Computed values

At the ωB97M-V/C-PCM//B3LYP-D4 level, aqueous Si–Si bond cleavage in SiH2(OH)-SiH3 (a cluster model of silicon) by H2O with the assistance of H3PO4 (3 extra explicit H2O, [etchant] = 1 M, associative alternative to the lowest pathway found) (remark: this method missed its lab check) shows a Gibbs energy barrier at 25 °C (largest rise from the reactants or any minimum reached first) of 131.3 kJ/mol.
At the ωB97M-V/C-PCM//B3LYP-D4 level, the Si–H bond-breaking reaction of the model silicon cluster SiH(SiH3)(OH)-H with OH⁻ in water (3 extra explicit H2O, [etchant] = 1 M, associative alternative to the lowest pathway found) (remark: this method missed its lab check) shows a Gibbs energy barrier at 25 °C (largest rise from the reactants or any minimum reached first) of 49.6 kJ/mol.
According to r²SCAN-D4/SMD//B3LYP-D4, hydrolytic cleavage of the zirconium–oxygen bond of the ZrO2 model compound Zr(OH)3-OZr(OH)3 by H2O in an aqueous medium (hydrolysis route, +1 explicit H2O, neat water) (remark: this method missed its lab check; the metal has fewer neighbors than in many solids, so may react far more easily than its film; the metal may hold too few waters; ωB97M-V's barriers on metals are below measured ones; forms with a further bridge, which can be much lower, were left out) has a Gibbs energy barrier at 25 °C (largest rise from the reactants or any minimum reached first) of 49.2 kJ/mol and a log10 of the Eyring rate per bond in s⁻¹ (25 °C, in pure water) of 4.2.
At the ωB97M-V/C-PCM//B3LYP-D4 level, OH⁻-induced splitting of Si(OH)3-OSi(OH)2F (SiO2 model cluster) at its Si–O bond under aqueous conditions (3 extra explicit H2O, [etchant] = 1 M, associative alternative to the lowest pathway found) (remark: this method missed its lab check) shows a Gibbs energy barrier at 25 °C (largest rise from the reactants or any minimum reached first) of 74.1 kJ/mol.
At the PBE0-D3(BJ)/SMD//B3LYP-D4 level, the oxidative attack of H2O2 on the Zn–Te bond of the Zn(OH)(H2O)2–TeH cluster model of ZnTe in water (extra explicit H2O: 3, etchant: 1 M, path: alternative to the lowest found, mechanism: one-step oxidation) (remark: this method missed its lab check; the metal has fewer neighbors than in many solids, so may react far more easily than its film; the metal may hold too few waters; ωB97M-V's barriers on metals are below measured ones) shows a Gibbs energy barrier at 25 °C (largest rise from the reactants or any minimum reached first) of 81.8 kJ/mol.
According to r²SCAN-D4/SMD//B3LYP-D4, the aqueous cleavage of the Si-O bond of Si(CH3)2-O in the ring Si(CH3)2O(SiH2O) (a cluster model of a low-k organosilicate) by HF with H3O⁺ (3 further explicit waters, etchant at 1 mol/L, its parts already together, associative path) (remark: this method missed its lab check) has a Gibbs energy barrier at 25 °C (largest rise from the reactants or any minimum reached first) of 37.9 kJ/mol and a log10 of the Eyring rate per bond in s⁻¹ (25 °C, 1 mol/L of preassociated etchant) of 6.2.
According to r²SCAN-D4/SMD//B3LYP-D4, the aqueous cleavage of the Si-Si bond of SiH(OH)-Si on an edge of a ten-atom silicon cage capped with H, as on a (100) face (a cluster model of silicon), by water (helped by NH3) (3 extra explicit H2O, [etchant] = 1 M, associative alternative to the lowest pathway found) (remark: this method missed its lab check; the vibrations don't confirm a saddle) has a Gibbs energy barrier at 25 °C (largest rise from the reactants or any minimum reached first) of 52.8 kJ/mol.
According to r²SCAN-D4/SMD//B3LYP-D4, the wet-etch step in which HF in water breaks the Ge-Si bond of the SiGe cluster model GeH2(SiH3)-SiH3 (extra explicit H2O: 4, etchant: 1 mol/L, pathway: direct, no adduct) (remark: this method missed its lab check; ωB97M-V's barriers for Ge and SiGe are far above those from measured etch rates) has a Gibbs energy barrier at 25 °C (largest rise from the reactants or any minimum reached first) of 164.9 kJ/mol and a log10 of the Eyring rate per bond in s⁻¹ (25 °C, 1 mol/L of etchant) of -16.1.